When CsK2AsS4 in I-42m is calculated with r²SCAN+rVV10, the hole mass (in the ab plane) is 5.6 m_e and the hole mass (along c) is 5.0 m_e.
When BaFe2In9 in P6/mmm is calculated with DFT-r2SCAN, the elastic constant (C11) is 84.9 GPa, the elastic constant (C12) is 43.8 GPa, the elastic constant (C13) is 26.0 GPa, the elastic constant (C33) is 76.2 GPa and the elastic constant (C44) is 33.3 GPa.
When Ca3Pu2ZrN6 in C2/m is calculated with DFT-r2SCAN, the magnetisation is 0.54 T.
When La3RhIn3Ge2 in P-62m is calculated with DFT-r2SCAN, the bulk modulus is 74 GPa.
We ran DFT-r2SCAN on Mg2Ru12P7 in P-6 and found that its volume is 13.8 Å³ per atom.
When ZrTi5N4 in C2/m is calculated with DFT-r2SCAN, the permittivity at 633 nm (ε1) is -2.7 and the permittivity at 633 nm (ε2) is 19.
When ScCoSb in F-43m is calculated with DFT-r2SCAN, the reflectance (450 nm) is 42 %, the reflectance (550 nm) is 39 %, the reflectance (633 nm) is 40 % and the reflectance (650 nm) is 39 %.
We ran r²SCAN+rVV10 on TlPbI2Cl in Cmcm and found that its electrons per atom (filled shells, Tl 6s) is 2.0, its band centre from the valence band top (filled shells, Tl 6s) is -3.82 eV, its electrons per atom (filled shells, Tl 6p) is 0.9, its electrons per atom (filled shells, Pb 6s) is 2.0, its band centre from the valence band top (filled shells, Pb 6s) is -6.80 eV and its electrons per atom (filled shells, Pb 6p) is 1.5.
When Co14RhIr in P4/mmm is calculated with DFT-r2SCAN, the magnetisation is 1.82 T and the spin polarisation at Fermi level is -57 %.
When MoFe2P12 in Pbcn is calculated with DFT-r2SCAN, the mean Bader charge (Mo) is 0.97 e, the mean Bader charge (Fe) is 0.33 e and the mean Bader charge (P) is -0.14 e.
When VO2 in Pbca is calculated with r²SCAN+U shifted to the HSE06 gap, the computed onset above band gap is 0.28 eV, the onset of direct absorption at 10 per μm is 2.25 eV, the direct absorption at 589 nm is 0.66 per μm and the efficiency of an ideal solar cell 0.5 μm thick by direct absorption is 19.1 %.
We ran r²SCAN+rVV10 on W2TeSe2S in P3m1 and found that its volume is 21.1 Å³ per atom.
We ran DFT-r2SCAN on Zr2Zn3 in Fdd2 and found that its resistivity times mean free path along worst axis is 33.6 ×10⁻¹⁶ Ω m².
We ran r²SCAN+U on Tl2UF6 in Immm and found that its mean electron mass is 37.00 electron masses.
When C12H12Br2CdN2O2 in P-1 is calculated with r²SCAN+rVV10, the electrons per atom (filled shells, N 2p) is 3.7, the band centre from the valence band top (filled shells, N 2p) is -3.47 eV, the electrons per atom (filled shells, H 1s) is 0.7, the band centre from the valence band top (filled shells, H 1s) is -5.56 eV, the electrons per atom (filled shells, Cd 4d) is 10 and the band centre from the valence band top (filled shells, Cd 4d) is -6.82 eV.
We ran DFT-r2SCAN on Ti6AuC4 in Cmcm and found that its mean Bader basin volume (Ti) is 9.2 Å³, its mean Bader basin volume (Au) is 25.5 Å³ and its mean Bader basin volume (C) is 13.4 Å³.